First-principles data

Crystal, Space group, Theory, Result
hexagonal Y4ZnN3, P63/mmc, r2SCAN, field gradient Vzz (Zn) -7.81 ×10²¹ V/m²; field gradient's asymmetry (Zn) 0.00; quadrupole coupling size (Zn) 23.0 MHz; highest NQR line (Zn) 6.91 MHz
rhombohedral LiPbP, R-3m, r²SCAN+rVV10, field gradient Vzz (P) -2.23 ×10²¹ V/m²; field gradient's asymmetry (P) 0.00
monoclinic NaAg2CrCl6, P21/c, r²SCAN+U, field gradient Vzz (Na) 0.43 ×10²¹ V/m²; field gradient's asymmetry (Na) 0.94; quadrupole coupling size (Na) 1.07 MHz; highest NQR line (Na) 0.609 MHz; field gradient Vzz (Ag) -5.37 ×10²¹ V/m²; field gradient's asymmetry (Ag) 0.36
orthorhombic Ca2Cu3Ge5, Ibam, r2SCAN, field gradient Vzz (Ca) 1.08 ×10²¹ V/m²; field gradient's asymmetry (Ca) 0.60; quadrupole coupling size (Ca) 1.07 MHz; highest NQR line (Ca) 0.220 MHz
monoclinic LiMoP2O7, P21, r²SCAN+U, field gradient Vzz (Li) 0.142 ×10²¹ V/m²; field gradient's asymmetry (Li) 0.88; quadrupole coupling size (Li) 0.137 MHz; highest NQR line (Li) 0.077 MHz; field gradient Vzz (Mo) 1.82 ×10²¹ V/m²; field gradient's asymmetry (Mo) 0.79
tetragonal Y2NiPt4Al3, P-4m2, r2SCAN, field gradient Vzz (Y) 4.62 ×10²¹ V/m²; field gradient's asymmetry (Y) 0.14; field gradient Vzz (Ni) -2.89 ×10²¹ V/m²; field gradient's asymmetry (Ni) 0.00; quadrupole coupling size (Ni) 11.3 MHz; highest NQR line (Ni) 5.65 MHz
orthorhombic HfPTe, Immm, r2SCAN, field gradient Vzz (Hf) 12.1 ×10²¹ V/m²; field gradient's asymmetry (Hf) 0.93; quadrupole coupling size (Hf) 988 MHz; highest NQR line (Hf) 192 MHz; field gradient Vzz (P) 8.02 ×10²¹ V/m²; field gradient's asymmetry (P) 0.21
orthorhombic MnNiPt3, Cmcm, r2SCAN, field gradient Vzz (Mn) -1.77 ×10²¹ V/m²; field gradient's asymmetry (Mn) 0.40; quadrupole coupling size (Mn) 14.1 MHz; highest NQR line (Mn) 4.12 MHz; field gradient Vzz (Ni) 6.07 ×10²¹ V/m²; field gradient's asymmetry (Ni) 0.01
monoclinic Ca2YPtO6, P21/c, r2SCAN, field gradient Vzz (Ca) -2.56 ×10²¹ V/m²; field gradient's asymmetry (Ca) 0.53; quadrupole coupling size (Ca) 2.53 MHz; highest NQR line (Ca) 0.525 MHz; field gradient Vzz (Y) 2.42 ×10²¹ V/m²; field gradient's asymmetry (Y) 0.90
tetragonal LaAcSn6, P4/mmm, r2SCAN, field gradient Vzz (La) -1.29 ×10²¹ V/m²; field gradient's asymmetry (La) 0.00; quadrupole coupling size (La) 6.43 MHz; highest NQR line (La) 1.38 MHz; field gradient Vzz (Ac) 2.20 ×10²¹ V/m²; field gradient's asymmetry (Ac) 0.00
tetragonal ordered La2Mg0.5Zn0.5, P4/mmm, r2SCAN, field gradient Vzz (Mg) -0.06 ×10²¹ V/m²; field gradient's asymmetry (Mg) 0.00; quadrupole coupling size (Mg) 0.270 MHz; highest NQR line (Mg) 0.081 MHz; field gradient Vzz (Zn) -1.69 ×10²¹ V/m²; field gradient's asymmetry (Zn) 0.00
orthorhombic CsCdAuTe2, Cmme, r²SCAN+rVV10, field gradient Vzz (Cs) 1.78 ×10²¹ V/m²; field gradient's asymmetry (Cs) 0.38; quadrupole coupling size (Cs) 0.148 MHz; highest NQR line (Cs) 0.031 MHz; field gradient Vzz (Cd) 3.09 ×10²¹ V/m²; field gradient's asymmetry (Cd) 0.79
Ag3FeF7, Cm, r²SCAN+U, field gradient Vzz (Fe) 2.21 ×10²¹ V/m²; field gradient's asymmetry (Fe) 0.95
orthorhombic BaSrYCu4O8, Amm2, r2SCAN, field gradient Vzz (Ba) 10.9 ×10²¹ V/m²; field gradient's asymmetry (Ba) 0.50; quadrupole coupling size (Ba) 62.3 MHz; highest NQR line (Ba) 32.4 MHz; field gradient Vzz (Sr) 4.64 ×10²¹ V/m²; field gradient's asymmetry (Sr) 0.62
tetragonal LiFeAlF6, P42nm, r²SCAN+U, field gradient Vzz (Al) 0.56 ×10²¹ V/m²; field gradient's asymmetry (Al) 0.63; quadrupole coupling size (Al) 1.98 MHz; highest NQR line (Al) 0.556 MHz
orthorhombic BiInO4, Cmmm, r2SCAN, field gradient Vzz (Bi) 28.0 ×10²¹ V/m²; field gradient's asymmetry (Bi) 0.79; quadrupole coupling size (Bi) 285 MHz; highest NQR line (Bi) 45.1 MHz; field gradient Vzz (In) -6.04 ×10²¹ V/m²; field gradient's asymmetry (In) 0.15